Simulation summary

[r2SCAN+rVV10] hydroxylated (-111) surface of monoclinic HfO₂ with 2.3 terminal and 2.3 bridging OH groups per nm², surface Hf atom (bonded to 6 O, and to O of the adsorbate; 1.5 Å below the adsorbate-free surface's top heavy atom) beside the adsorbed product of the step O-AlMe(OiPr)* + H2O → O-Al(OH)(OiPr)* + CH4 (earlier: AlMe2(OiPr) monomer binds at O-H and loses Me as CH4), θ = 0.76 nm⁻² (remark: the product may have lower forms): shortest bond length Hf-O = 2.08 Å, longest bond length Hf-O = 2.23 Å, bond length Hf-O (to the adsorbate) = 2.26 Å